First-principles data

compound	symmetry	method	remark	total energy with respect to the P-4m2 structure [meV atom⁻¹]
ordered Mg0.5Hg0.5S	R3m, no. 160	WC	doubtful: it includes the strain energy of another functional's geometry	1.08